Simulation summary

molybdenum monophosphide (MoP) in P$\bar{6}$m2, No. 187, O trapped at a vacancy of Mo, O coordinated by 2 Mo and 4 P, vacancy formation energy included, O from H$_2$O releasing H$_2$, removed Mo referenced to elemental Mo / PBEsol on rescaled r2SCAN geometries (remark: not checked against measurements) / solution energy (without zero-point energy) 4.25 eV / solution energy (with zero-point energy from r2SCAN) 4.02 eV
CdI2-type hafnium(IV) sulfide, substitutional Ba impurity at the Hf site (Ba$_\text{Hf}$) / r2SCAN+rVV10 with HSE06 band edges (remark: a charge may not be stable; a lower state may be missing) / lowest stable charge -2 e
titanium trialuminide (TiAl$_3$) in I4/mmm, No. 139, vacancy-mediated migration of Sb, replacing aluminum, with an aluminum-site vacancy as its partner / PBEsol on r2SCAN geometries (remark: not checked against measurements; an upper bound; activation energies built on it missed their lab check) / migration barrier (within the (001) plane) 0.89 eV / upper bound on the migration barrier (in all three dimensions) 1.66 eV / top of the highest hop in which the guest moves (above the lowest guest-vacancy pair) 0.77 eV
SiH$_3$SiHSiH$_3$ adsorbed on the Si-terminated TaSi$_2$(10$\bar{1}$2) surface pre-covered by 9.2 Cl nm⁻², A = 1.53 nm² / r2SCAN+rVV10//rev-vdW-DF2 (remark: the same calculation in rev-vdW-DF2 missed its lab check on clean surfaces; the surface itself rearranges; the layer rearranges into a higher form than its reference, and a lower one may exist; the layer has a lower arrangement that the search missed; may include a further rebuilding of the surface; the layer is metastable) / formation energy (against SiH4(g) and H2(g)) 0.66 eV
wurtzite AlN in P63mc, Li on Al's site next to Ti on Al's site, charge 0, spin 1/2, about Cs symmetry / r2SCAN on HSE06 geometries / net spin on all the Al atoms 0.00 electrons / net spin on all the Li atoms 0.02 electrons / net spin on all the N atoms 0.98 electrons / net spin on all the Ti atoms 0.00 electrons
bare Au(111), surface Au atom (bonded to 9 Au, and to Mo of the adsorbate; level with the adsorbate-free surface's top heavy atom; one of 2 alike) beside the adsorbed product of the step MoO2Cl2 → MoO2Cl* + Cl*, coverage 0.86 per nm² / r2SCAN ΔSCF on r2SCAN+rVV10 geometries (remark: its lab check passed, but had no case like this; the real surface's full reconstruction is left out; the product may have lower forms) / core-level Au 4f7/2 binding energy (from the Fermi level, calibrated to one measured line) 83.69 eV / core-level Au 4f7/2 binding-energy shift (relative to the substrate's own line) -0.25 eV / initial-state part of the Au 4f7/2 shift (relative to the substrate's own line) -0.20 eV / final-state (screening) part of the Au 4f7/2 shift (relative to the substrate's own line) -0.05 eV
H at an O vacancy site in amorphous Sn Zn oxide with Sn and Zn in the atomic ratio 1:1, per-site values, averaged / r2SCAN (remark: a learned potential made the glass; not checked against measurements; only 4 of 12 sites gave a value) / lowest single-hop barrier (charge +1, H moves among the metals) 1.08 eV
elementary step (CH$_3$)$_3$CNH$_2$* → CH$_3$C(CH$_2$)(CH$_3$)NH$_2$* + H* on O-covered Mo(110) with 10.7 preadsorbed O atoms per nm², A = 1.12 nm² / harmonic transition-state theory on rev-vdW-DF2 (remark: this method missed its lab check on clean surfaces' barriers; the layer has a lower arrangement that the search missed; the layer rearranges into a higher form than its reference, and a lower one may exist; any barrier to entering the layer is left out; may be too fast, as any rise to the separated fragments isn't counted) / log10 of the reaction probability per collision from the gas (300 °C, if the layer doesn't block it) -1.1
4H-carborundum, complex formed by a substitutional Sc impurity at the Si site and O at an interstitial site (Sc$_\text{Si}$–O$_\text{i}$), 4H polytype, charge state +1, C1 symmetry, close to Cs / PBEsol at r2SCAN's lattice (remark: the ground state's spin is unsure) / bond length O-C (at the defect) 1.371 Å
non-crystalline SiO$_2$ carrying 4.1 Si-CH$_3$ terminations per nm² of surface, C atom (in C7H6O; bonded to H and 2 C; one of 5 alike) of reacted benzaldehyde (turned into C8H9O (with CH3 from the slab, on Si)), adsorption density 0.69 nm⁻² / r2SCAN ΔSCF on r2SCAN+rVV10 geometries (remark: not checked against measurements; one small patch, and a learned potential made the glass; other products may be lower) / core-level C 1s binding-energy shift (relative to C bonded to H and 2 C in gaseous benzaldehyde, a mean over 5 such atoms) -1.60 eV / initial-state part of the C 1s shift (relative to C bonded to H and 2 C in gaseous benzaldehyde, a mean over 5 such atoms) -0.94 eV / final-state (screening) part of the C 1s shift (relative to C bonded to H and 2 C in gaseous benzaldehyde, a mean over 5 such atoms) -0.66 eV
a shorted capacitor of wurtzite Al0.67Sc0.33N (0001) on Pt(111) and under Hf-ended HfN(111), 8 cation planes thick, ordered alloy with zigzag chains of the rarer cation, fcc Pt and rock-salt HfN strained to fit the film, abrupt single-domain model, polarized toward the top interface / r2SCAN+rVV10 (remark: the same calculation in HSE06 missed its lab check) / electron barrier (interface that the polarization points away from) 1.65 eV / electron barrier (interface that the polarization points toward) 0.33 eV / hole barrier (interface that the polarization points away from) 1.33 eV / hole barrier (interface that the polarization points toward) 2.64 eV
interstitial N atom just below the stepped (211) surface of rhodium, most favorable subsurface site in the 2.15–4.3 Å depth range for the most weakly adsorbed atom at a coverage of 5.6 N atoms per nm² (4 per supercell), the rest left on the surface / RPBE on rescaled rev-vdW-DF2 geometries (remark: the same calculation in rev-vdW-DF2 missed its lab check on pure metals; reference state: metastable, as a structure with two adatoms bonded lies lower) / energy relative to N on the surface 1.57 eV
aqueous SiH$_2$(OH)-H + H2O reaction (Si-H cleavage), +3 explicit H2O, pure H2O, associative / LC-ωPBE-D3(BJ)/SMD//B3LYP-D4 (remark: this method missed its lab check; the change with temperature is unreliable) / log10 of the Eyring rate per bond in s⁻¹ (80 °C, in pure water) -4.5 / log10 of the Eyring rate per bond in s⁻¹ (160 °C, in pure water) -2.8
clean Cu(100) surface after uptake of 1.0 F atoms/nm², cell area 1.01 nm² / rev-vdW-DF2//r2SCAN+rVV10 (remark: r2SCAN+rVV10 missed its lab check on level shifts) / work function 5.06 eV / change in work function from the unmodified surface 0.30 eV
β-Ga2O3 in C2/m, Al on Ga's site next to Ca on Ga's site, charge +1, spin 1, on the Ga site with 6 O at a mean 2.00 Å and the Ga site with 6 O at a mean 2.00 Å, about C1 symmetry, nucleus: Ca with 6 O at 2.12 to 2.31 Å, part of the defect, 2.31 Å from the atom with the most spin / HSE06 / net spin on the atom (in its Voronoi cell) -0.004 electrons / net s spin on the atom (in its PAW sphere) -0.002 electrons / net d spin on the atom (in its PAW sphere) -0.004 electrons
Si-Si bond of SiF-Si at a corner of an H-terminated ten-atom silicon cluster (a (111) surface model), oxidized by H$_2$O$_2$ in the presence of HF in water, stepwise oxidation mechanism, with 3 additional explicit waters, etchant as a preformed complex at 1 M / PBE0-D3(BJ)/SMD//B3LYP-D4 (remark: this method missed its lab check) / Gibbs energy of the reactant complex relative to the separated reactants (25 °C) 19.9 kJ/mol / Gibbs energy of the first transition state relative to the separated reactants (Si-O forms and H transfer, 25 °C) 73.0 kJ/mol / Gibbs energy of the second transition state relative to the separated reactants (Si-O forms, Si-Si breaks, O-O breaks and H transfer, 25 °C) 74.3 kJ/mol / Gibbs energy of the product complex relative to the separated reactants (25 °C) -457.5 kJ/mol